Calculated properties

## hydroxylated α-quartz SiO2(0001) surface with a geminal silanol density of 9.7 OH/nm², etch step (*O)2Si(OH)2 + HF(g) + NH3(g) → (*O)2SiF(OH) + H2O(g) + NH3(g) (HF replacing OH, with NH3 as the proton's relay), cell area 1.44 nm²
RPBE//r²SCAN+rVV10 results
remark: not checked against measurements; a proton is already shared or passed in the adsorbed state
combined adsorption energy of the two reactant molecules before reaction (negative = exothermic): -0.71 eV

## wurtzite aluminium nitride, Sr_Al, charge +2, spin 3/2, about Cs symmetry, nucleus: Sr with 5 N at 2.26 to 2.93 Å, part of the defect, 2.3 Å from the atom with the most spin
DD-PBE0 on HSE06 geometries results
remark: the ground state is unsure; rough, as it's sensitive to the k-mesh
nuclear quadrupole coupling constant of ⁸⁷Sr: -39.5 MHz

## alpha-aluminium oxide, (F_O–C_Al) defect complex, charge +3, spin 1/2, about C1 symmetry, nucleus: Al with 6 O at 1.83 to 2.00 Å, 1.88 Å from the atom with the most spin
DD-PBE0 on HSE06 geometries results
remark: the sign means little, as η is near 1
aluminum-27 nuclear quadrupole coupling eQV_zz/h: 2.32 MHz

## Rh(acac)(CO)2 adsorbed on Rh(211) precovered with 5.6 CH3 per nm², 1.78 nm² cell, acac: acetylacetonate
optB88-vdW//rev-vdW-DF2 results
remark: the same calculation in rev-vdW-DF2 missed its lab check on clean surfaces
ΔE_ads (negative for stable adsorption): -2.33 eV

## layered hexagonal ZnO doped with 25 cat% Ca, held flat, in-plane lattice fixed to that of wurtzite (0001) at -3% biaxial strain, one Zn36Ca12O48 special quasirandom structure
LDA results
remark: not checked against measurements
relative energy (wurtzite film = 0): 284.4 meV per formula unit

## gas-phase dissociative ionization e⁻ + GaMe(SMe) → GaMe + SMe⁺ (rearranged) + 2 e⁻
r²SCAN-D4//ωB97X-D3(BJ) results
remark: not checked against measurements
thermochemical reaction threshold ΔE(0 K): 9.97 eV

## first intermediate in the aqueous cleavage of the Si-O bond of Si(OH)2-O in the ring Si(OH)2O(SiH2O)3 (a cluster model of SiO2) by HF2⁻ with NH4⁺, 3 further explicit waters, etchant at 1 mol/L, its parts already together, associative path; at this point: adduct
ωB97M-V/SMD//B3LYP-D4 results
Wiberg bond order between the central Si and the leaving O: 0.64
intrinsic atomic orbital (IAO) charge on the Si center: 1.90 e
IAO-derived partial atomic charge on the O being displaced: -1.00 e
Wiberg bond order of the new Si–F bond: 0.45

## the reaction Co(CH3N(CH3)CH2CHN(CH3)CH3)Cl2* → CoCl2* + CH3N(CH3)CH2CHN(CH3)CH3* on Co/Si-terminated CoSi2(110)
r²SCAN+rVV10//rev-vdW-DF2 results
remark: the same calculation in rev-vdW-DF2 missed its lab check; the barrier may be too low, as DFT didn't follow the whole path
forward activation barrier from the adsorbed reactant: 0.45 eV

## gaseous Ge(hmds)2, name: bis(bis(trimethylsilyl)amido)germanium
B2GP-PLYP-D3(BJ)//ωB97X-D3(BJ) results
remark: not checked against measurements
IP_vert: 7.65 eV
IE_ad: 7.06 eV
vertical electron affinity EA_v: 0.15 eV
adiabatic electron affinity (AEA): 0.78 eV
vertical photodetachment energy of the anion: 1.27 eV

## amorphous In-Ga-O with In:Ga = 2:1, O atom (bonded to 2 In and 1 Ga at 1.89 to 2.18 Å), pristine structure from quench run 7
r²SCAN with semicore states results
remark: such values missed their lab check; a learned potential made the glass
C_Q (e²qQ/h) of ¹⁷O: 3.40 MHz

## Al2O3 on In3GaZn2O8 (both amorphous), O atom (bonded to 1 Zn at 1.88 Å, 1 Ga at 1.92 Å and 1 In at 2.05 Å; 1.7 Å from the defect's centre; 5.9 Å into the amorphous In3GaZn2O8 from the interface) at an O vacancy (charge +2; 6.8 Å into the amorphous In3GaZn2O8 from the interface) in a stack
r²SCAN ΔSCF on HSE06 geometries results
remark: atoms' shifts narrowly missed their lab check; one small model of the interface; includes a wider rearrangement of the stack; an unsure alignment
EB − ⟨EB⟩ for O 1s (average taken inside the amorphous In3GaZn2O8 without the defect): 0.24 eV

## aqueous cleavage of the Si-B bond of SiF3-BH3⁻ (a cluster model of boron-doped silicon) by HF, 3 added explicit waters, c(etchant) = 1 mol/L, along the associative path
DLPNO-CCSD(T)/CBS//B3LYP-D4 plus ωB97M-V/SMD solvation results
remark: this method missed its lab check; in ωB97M-V/SMD it lies below a neighboring minimum, so is no barrier from that side
ΔG at 25 °C from the separated reactants to the first transition state (Si–F bond formation with hydrogen transfer): 85.3 kJ mol⁻¹

## a shorted capacitor of polar (Pca21) Hf0.5Zr0.5O2 (111) between Ru(0001) electrodes, 6 cation planes thick, ordered alloy, hcp Ru strained to fit the film, abrupt single-domain model, polarization counted from cubic fluorite, with Pt in place of the metal of the electrode's first plane at its top interface, polarized away from the top interface
TASK on r²SCAN+rVV10 geometries results
remark: not checked against measurements
out-of-plane electric field E_film (negative if opposed to the polarization P): -2.3 MV/cm

## Si3N4 on the polar faces of GaN, N atom (bonded to 1 H at 1.04 Å, 1 N at 1.52 Å and 2 Si at 1.93 to 1.96 Å; 1.5 Å from the defect's centre; 2.2 Å into the amorphous Si3N4 from the interface at the Ga face (0001) of GaN) at an N dangling bond (backed by two Si and one Ga) (charge +1; 1.4 Å into the amorphous Si3N4 from the interface at the Ga face (0001) of GaN) in a stack
HSE06 results
remark: one small model of the interface
q_N (IAO, ground state): -0.53 e

## reaction Al(acac)I* → AlI* + acac* on Al-terminated NiAl(100), acac: acetylacetonate
r²SCAN+rVV10//rev-vdW-DF2 results
remark: this method puts whole depositions too far uphill
ΔrE for separately adsorbed species: 0.22 eV

## boron monoarsenide (BAs) [#216], Si_B at the B core of the 30° Shockley partial dislocation, Burgers vector 1/6⟨112⟩, line along ⟨110⟩, glide plane (111), core structure: glide set, with its core atoms paired along the line, one defect per 13.5 Å of line
HSE06 on r²SCAN geometries results
remark: not checked against measurements
most stable charge state at the dislocation core with the Fermi level at mid-gap: 1 e
ground-state charge of the defect in bulk material away from the dislocation, EF at the middle of the band gap: 1 e